Simulation summary

When Mg2NiCu3 (R-3m) is calculated with DFT (r2SCAN), the E_form is -0.14 eV per atom.
When orthorhombic LaMoN3 (Pmc21) is calculated with WC (remark: doubtful: it relaxed to a cell whose proportions differ from the given one's by over 8%), the E_form is -1.24 eV per atom.
When Ru3AuAl4 (Pmmm) is calculated with WC (remark: doubtful: it includes the strain energy of another functional's geometry), the E_form is -0.65 eV per atom.
When tetragonal RuPdZn2 (P4/mmm) is calculated with PET-OMAD-S (machine-learned potential), the E_form is -0.23 eV per atom.